{"compound": "single Fe adatom at an A step (with a square microfacet) of Co(0001)", "method": "transition-state theory on RPBE", "remark": "the same calculation in r2SCAN+rVV10 missed its lab check on barriers", "terrace diffusion hop rate per path at 25 °C [s⁻¹]": 2.9e+10, "terrace diffusion hop rate per path at 100 °C [s⁻¹]": 7e+10}
{"compound": "adsorbate-free Ir(111)", "system": "band of the umbrella of GeH3 bonded to Ir (one mode per cell) at the reacting site after the step GeH4 → GeH3* + H*, A_cell = 1.0 nm²", "method": "r2SCAN+rVV10", "remark": "such values missed their lab check in r2SCAN+rVV10; the product may have lower forms", "ν̃_harm [cm-1]": 782, "ν̃_harm with H replaced by ²H [cm-1]": 559}
{"compound": "hydroxyl-terminated α-Al2O3(0001) (15.3 μ-OH/nm²)", "system": "band of the Al-O stretch of OH bonded to two Al and Hf (one mode per cell) at the reacting site before the step O-HfCl3* + H2O → O-HfCl2(OH)* + HCl (earlier: HfCl4 binds at O-H and loses Cl as HCl), A_cell = 1.4 nm²", "method": "rev-vdW-DF2", "remark": "such values missed their lab check in r2SCAN+rVV10; less sure, as it couples to atoms that were held", "ν̃_harm [cm-1]": 615}
{"compound": "OH/NH-terminated β-Si3N4(0001) with 6.0 OH nm⁻² and 6.0 NH nm⁻²", "system": "C atom (in C12H33HfN4; bonded to 2 H, N and C; one of 4 alike) of reacted Hf(NEtMe)4 (turned into C12H33HfN4 (with H from the slab, on O)), θ = 0.67 nm⁻²", "method": "r2SCAN+rVV10", "remark": "the surface is metastable, as it has a lower form; other products may be lower", "shortest C-H bond distance [Å]": 1.09, "largest bond length d(C–H) [Å]": 1.10, "C–N bond length [Å]": 1.46, "r(C-C) [Å]": 1.53, "height relative to the topmost heavy atom of the surface before adsorption [Å]": 4.0}
{"compound": "amorphous Na2Si2O5", "system": "reaction Na-O + NH3 → Na-NH2 + H-O of one molecule with one Na-O bond, at one 2.28 Å bond picked as typical, with the attacked Na bonded to 5 O, and the leaving O to 1 Si and 3 Na at angles of 86°, 99° and 134° to the bond", "method": "r2SCAN+rVV10", "remark": "barely checked against measurements; a learned potential made the glass; other bonds change too; probably about 0.2 eV too low, to judge by coupled cluster on molecules; the search is unsure in glasses with a metal; includes a lasting rearrangement of the glass", "ΔE‡ (relative to the separated gas molecule and glass) [eV]": 1.65}
{"compound": "one Ag atom in Ru(10-11) (substitutional site, top surface layer)", "method": "r2SCAN+rVV10 on rescaled rev-vdW-DF2 geometries", "remark": "the same calculation in rev-vdW-DF2 missed its lab check on pure metals", "substitutional energy of Ag at the Ru site (μ_Ag and μ_Ru from the pure solids) [eV]": -0.01, "segregation energy ΔE_seg referenced to a like site 4.4 Å beneath the surface (negative values favour this site) [eV]": -1.86}
{"compound": "indiffusion of atomic hydrogen at the aluminum/ruthenium-terminated RuAl(110) surface", "system": "H coverage 10.5 nm⁻² (8 atoms/cell), the most weakly held atom hopping from its lowest-energy site in the top 2.15 Å to its lowest-energy site 2.15–4.3 Å down, the rest remaining on the surface, no tunneling", "method": "rev-vdW-DF2 + harmonic transition-state theory", "remark": "not checked against measurements", "rate constant at 200 °C expressed as log₁₀(k/s⁻¹)": 12.0, "rate constant at 300 °C expressed as log₁₀(k/s⁻¹)": 12.2, "rate constant at 400 °C expressed as log₁₀(k/s⁻¹)": 12.4}
{"compound": "the aqueous cleavage of the Si-Si bond of Si(SiH3)3-SiH3 (a cluster model of silicon) by water (helped by NH3)", "system": "3 further explicit waters, etchant at 1 mol/L, associative path", "method": "r2SCAN-D4/SMD//B3LYP-D4", "remark": "this method missed its lab check", "complexation free energy at 25 °C (reactant complex minus separated reactants) [kJ mol⁻¹]": 30.9, "ΔG_TS1 referenced to the separate reactants (Si–O bond making and H transfer, T = 25 °C) [kJ mol⁻¹]": 82.5, "ΔG(INT1, adduct) at 25 °C relative to separated reactants [kJ mol⁻¹]": 74.5, "G_rel of the second TS (Si–Si bond rupture, 25 °C, zero at the isolated reactants) [kJ mol⁻¹]": 107.6, "Gibbs free energy of the second intermediate (bond cleaved, new group on the central atom) relative to the separated reactants at 25 °C [kJ mol⁻¹]": 90.0, "relative Gibbs energy of the post-reaction complex (25 °C, separated reactants as zero) [kJ mol⁻¹]": -16.6}
{"compound": "layer of atomic O on the Mo/Si-terminated tetragonal MoSi2(110) surface", "system": "θ_O = 5.6 atoms/nm²", "method": "r2SCAN+rVV10 on rescaled rev-vdW-DF2 geometries", "remark": "the same calculation in rev-vdW-DF2 missed its lab check on pure metals", "average O adsorption energy referenced to gaseous H2O less H2, negative if exothermic [eV]": -0.96}
{"compound": "low-cristobalite SiO2(101) with 4.9 single silanol groups per square nanometre", "system": "reaction O-Mn(C5H5)* + H2 → O-MnH* + CpH (co-reactant's ligand exchange; following O-H* + MnCp2 → O-Mn(C5H5)* + CpH; the grafted Mn is bonded to one O and one OH of the surface), lateral cell area of 1.63 nm²", "method": "transition-state theory on ωB97M-V//r2SCAN+rVV10", "remark": "r2SCAN+rVV10 missed its lab check on barriers; a lower path may exist; a second program differs on some of this step's energies; the reference surface isn't in its lowest form; the reference surface relaxed to a lower form", "log10 of the gas-surface reaction rate in s⁻¹ per free site at a reactant gas pressure of 1 Torr and 100 °C": -13.3, "log10 of the gas-surface reaction rate in s⁻¹ per free site at a reactant gas pressure of 1 Torr and 200 °C": -9.7, "log10 of the gas-surface reaction rate in s⁻¹ per free site at a reactant gas pressure of 1 Torr and 300 °C": -7.4, "log10 of the gas-surface reaction rate in s⁻¹ per free site at a reactant gas pressure of 1 Torr and 400 °C": -5.8}
{"compound": "amorphous indium gallium zinc oxide with an atomic ratio of In:Ga:Zn = 5:1:3", "system": "O atom (bonded to 2 In and 2 Zn; 3.05 Å from the defect) at an O vacancy holding two H (charge +2; as one H on metal and a hydroxyl; the missing O was bonded to 2 In and 2 Zn; nearest metals In at 1.9 Å, Zn at 2.1 Å, Zn at 2.2 Å, In at 2.6 Å and Zn at 3.7 Å)", "method": "LAK on r2SCAN geometries", "remark": "such values missed their lab check; a learned potential made the glass", "¹⁷O quadrupolar coupling constant C_Q [MHz]": 2.68}
{"compound": "first transition state in the aqueous cleavage of the Si-O bond of Si(CH3)2-O in the ring Si(CH3)2O(SiH2O) (a cluster model of a low-k organosilicate) by F⁻", "system": "3 further explicit waters, etchant at 1 mol/L, associative path; at this point: Si-F forms", "method": "B3LYP-D4/C-PCM", "d(Si–O) for the bond to the leaving group [Å]": 1.744, "magnitude of the imaginary vibrational frequency [cm-1]": 77, "internuclear distance of the nascent Si–F bond [Å]": 2.705, "angle between the incoming and leaving groups at the reaction center [°]": 163}
{"compound": "amorphous oxide of In and Zn in the atomic ratio 1:3", "system": "O atom (neighbours Zn at 1.97 Å (which has 4 O), Zn at 2.01 Å (4 O), In at 2.10 Å (5 O), In at 2.34 Å (6 O)), pristine, quenched model 5, 1 eV broadening, energies calibrated against the measured ZnO peak", "method": "LAK with a full core hole on r2SCAN geometries", "remark": "such values missed their lab check; a learned potential made the glass", "E_onset (O K-edge, σ = 0.25 Mb) [eV]": 531.69, "centre of gravity of the oxygen K-edge X-ray absorption spectrum over 528–548 eV [eV]": 538.47, "E_peak (O K-edge XAS, peak 1 of 2) [eV]": 533.6, "hν at the 2nd of 2 O K-edge absorption maxima [eV]": 539.7}
{"compound": "Rh(CH2CHCH2)2* + O* → Rh(CH2CHCH2)(CH2CHCH)* + OH* step on the (100) surface of Rh", "method": "harmonic transition-state theory on RPBE//rev-vdW-DF2", "log10(kf/s⁻¹) at 200 °C, per site at unit coverages": 4.6, "log10(kf/s⁻¹) at 300 °C, per site at unit coverages": 6.0, "log10(kf/s⁻¹) at 400 °C, per site at unit coverages": 7.0, "log10 of the reverse rate constant in s⁻¹ at 300 °C, per site at unit coverages": 3.8}
{"compound": "CH2C(CH2)NCH on (010)-oriented NiSi with a mixed Ni/Si terminating layer (crystal axes chosen so that b < a < c)", "method": "RPBE//rev-vdW-DF2", "remark": "the same calculation in rev-vdW-DF2 missed its lab check", "formation energy referenced to gas-phase CH4, NH3 and H2 [eV]": 5.47}
{"compound": "SrF2(111) slab", "system": "reaction Sr(C2H5)* + F* + Zn(C2H5)2(g) → Sr(C2H5)2* + ZnF(C2H5)(g) at a top Sr atom (originally bonded to 7 F), A = 1.29 nm² per surface cell", "method": "RPBE//r2SCAN+rVV10", "remark": "not checked against measurements", "ΔE_uptake of the ligand [eV]": 2.31}
{"compound": "Janus WSSe homobilayer with atomic sequence S-W-Se-Se-W-S and stacking sequence AbA BcB from bottom to top", "system": "εxx = εyy = +4%, atomic planes listed from the bottom, A/B/C for anions and a/b/c for cations", "method": "DFT (LDA)", "remark": "not checked against measurements", "interlayer distance between facing atomic planes [Å]": 3.053, "ΔV (top vacuum − bottom vacuum) [mV]": -70.1, "interlayer C-mode frequency (rigid-layer approximation) [cm-1]": 18.1, "interlayer breathing frequency ωLB in the rigid-layer model [cm-1]": 27.9, "energy splitting of the two highest occupied bands at K [meV]": 88, "⟨φ⟩_top − ⟨φ⟩_bottom (layer averages of the electrostatic potential at the atoms) [mV]": -68.9}
{"compound": "Cl diffusion along the coincidence interface of Mo(110) with Si-terminated 3C-SiC(111)", "system": "matched at 6:5 surface cells, rotated by 19.5°, SiC strained by 2.3% and 0.2%", "method": "DFT-r2SCAN", "remark": "this method missed its lab check; an idealized interface", "Q ∥ [-111] (incl. any defect formation) [eV]": 2.44, "Q ∥ [1-12] (incl. any defect formation) [eV]": 2.91}
{"compound": "ordered Hf0.5Zr0.5O2", "space_group": "Pc", "system": "germanium on the hafnium site (Ge_Hf), total magnetic moment 0 μB for q = 0 and 1 μB for q = -1", "method": "DD-r2SCAN", "remark": "one charge is never the lowest (negative U); one vibration describes it poorly; such values missed their lab check", "S (q = 0, from the q = -1 geometry)": 46, "effective phonon energy ħΩ in charge state 0, along the 0/-1 configuration coordinate [meV]": 40, "effective phonon energy ħΩ in charge state -1, along the 0/-1 configuration coordinate [meV]": 29}
{"compound": "CSi", "space_group": "P63mc", "system": "B_i at the 90° Si-core Shockley partial in the basal plane, 4H polytype, Burgers vector 1/3⟨1-100⟩, line along ⟨11-20⟩, glide plane (0001), core structure: glide set, with the double-period reconstruction, one defect per 12.3 Å of line", "method": "DFT-r2SCAN", "dNN(B), bulk, q = +1 [Å]": 1.74, "Löwdin charge of B in the bulk, charge state +1 [e]": -0.25}
{"compound": "TiO2(001) (anatase, initially bare) after HF adsorption to a surface coverage of 5.5 per square nanometer", "system": "removal of one surface atom as H2O(g), A = 1.28 nm² per surface cell", "method": "r2SCAN+rVV10", "remark": "not checked against measurements; a rebuilt layer, which a real surface needn't reach; an upper bound; the starting surface has a lower form", "ΔE_removal at the most favorable site found, with any ligands drawn from the surface [eV]": 1.12}
{"compound": "Al3Ru2", "space_group": "I4/mmm", "system": "vacancy-assisted copper migration, substitutional on the Al site, paired with V_Al", "method": "DFT-r2SCAN", "remark": "not checked against measurements", "vacancy–solute binding energy, positive for attraction [eV]": 0.00}
{"compound": "amorphous indium gallium zinc oxide with an atomic ratio of In:Ga:Zn = 10:1:1", "system": "In atom (bonded to 6 O at 2.11 to 2.25 Å) (the higher in coupling of 2 such), non-defective cell, melt-quench realization 5", "method": "HSE06 on r2SCAN geometries", "remark": "such values missed their lab check, which had only other elements; a learned potential made the glass", "indium-115 quadrupolar coupling C_Q [MHz]": 161}
{"compound": "CH3CH(CH2)CH3* → CH3C(CH2)CH3* + H* on Al-terminated θ-CuAl2(001) with 8.2 N/nm² preadsorbed", "system": "lateral cell area: 1.46 nm²", "method": "r2SCAN+rVV10//rev-vdW-DF2", "remark": "not checked against measurements; the surface itself rearranges; the layer rearranges into a higher form than its reference, and a lower one may exist; the layer rearranges into a lower form than its reference; the layer has a lower arrangement that the search missed; the search may have missed a lower arrangement of the layer; may include a further rebuilding of the surface", "energy of reaction with all species adsorbed separately [eV]": -0.16}